Task: estimate the r²SCAN result for AgGa(SeO3)2 (Pnma).
Answer: per-atom electron population of the occupied Se(4p) states 2.1, band center ε_4p − E_VBM of occupied Se states -5.30 eV, per-atom electron population of the occupied O(2p) states 4.9 and band center ε_2p − E_VBM of occupied O states -3.23 eV

Task: estimate the r2SCAN+U result for CrO(PO4) (Cc).
Answer: hole mass 13° off the a-axis 3.1 m_0, hole effective mass along the b axis 4.6 m_0 and m* of holes at 13° from the normal to (001) 8.3 m_0

Q: What does r2SCAN+rVV10 give for Cs2Rh3S4 (Fmmm)?
A: The abs(C_Q) for S is 7.85 MHz and the maximum sulfur nuclear quadrupole resonance (NQR) frequency is 3.93 MHz.

Task: estimate the r2SCAN+U+rVV10 result for VMoO5 (P1).
Answer: Bader volume averaged over V sites 7.2 Å3, Bader volume averaged over Mo sites 9.3 Å3 and Bader volume averaged over O sites 14.2 Å3

Q: What does r²SCAN give for Sr2CaMoN4 (Pmn21)?
A: The splitting of the top two valence bands is 0.10 eV.

Task: estimate the r²SCAN result for In8Bi (I4/mmm).
Answer: ε_2 at 0.5 eV excluding the intraband (Drude) term 130, ε_2 at 0.75 eV excluding the intraband (Drude) term 75, ε_2 at 1 eV excluding the intraband (Drude) term 65, ε_2 at 1.25 eV excluding the intraband (Drude) term 40, ε_2 at 1.5 eV excluding the intraband (Drude) term 33 and ε_2 at 2 eV excluding the intraband (Drude) term 19

Task: estimate the r2SCAN+rVV10 result for Cs2Y2ZrS6 (C2/m).
Answer: b-axis electron effective mass 0.44 m_0, electron eff. mass (23° off the (100) normal) 0.88 m_0 and conduction-band effective mass at 10° from [10−1] 1.8 m_0

Q: What does r²SCAN give for In6Ga2Sn (C2/m)?
A: The ρλ product along the least favorable axis is 15.1 ×10⁻¹⁶ Ω m².

Q: What does r²SCAN give for LaRe2Si2 (Imma)?
A: The Bader volume averaged over La sites is 21.1 Å3, the Bader volume averaged over Re sites is 16.9 Å3 and the Bader volume averaged over Si sites is 18.9 Å3.

Task: estimate the r2SCAN+rVV10 result for SeI3 (C2/m).
Answer: cell volume per atom 40 Å³/atom

Q: What does r2SCAN shifted to the HSE06 gap give for Ba3Er4O9 (R32)?
A: The refractive index for 589 nm light polarised normal to the c axis is 1.96 and the c-axis refractive index at 589 nm is 1.99.

Task: estimate the r2SCAN+rVV10 result for RbLi(NH2)2 (Pnma).
Answer: ∂E_g/∂p 160 meV/GPa, calculated volumetric deformation potential of the energy gap -3.96 eV, calculated volume deformation potential of the minimum direct band gap -3.96 eV and B 24.8 GPa